{"formula": "W", "sg": "Pm-3n", "case": "Fe on W's site, the lowest of the inequivalent sites", "xc": "DFT-r2SCAN", "net Bader charge of iron [e]": -0.15, "magnetic moment on the Fe atom [μB]": 2.47, "Ω_rel [Å3]": -4.7, "shortest Fe-W interatomic distance [Å]": 2.79}
{"formula": "tungsten carbide (W2C)", "sg": "P-31m, #162", "case": "Fe in an interstitial position", "xc": "DFT-r2SCAN", "net Bader charge of iron [e]": -0.26, "magnetic moment on the Fe atom [μB]": 0, "Ω_rel [Å3]": 9.5, "shortest Fe-C interatomic distance [Å]": 2.07, "shortest Fe-W interatomic distance [Å]": 2.37}
{"formula": "niobium boride (NbB2)", "sg": "P6/mmm, #191", "case": "vacancy-mediated migration of Fe, on Nb's site, paired with a vacancy of Nb", "xc": "DFT-r2SCAN", "Bader charge of Fe in the lowest-energy configuration [e]": 0.92, "magnetic moment of Fe in the lowest-energy state [μB]": 3.00, "relaxation volume Ω_rel of the lowest-energy state [Å3]": -7.1, "closest Fe-B contact in the lowest-energy structure [Å]": 2.41, "closest Fe-Nb contact in the lowest-energy structure [Å]": 3.09}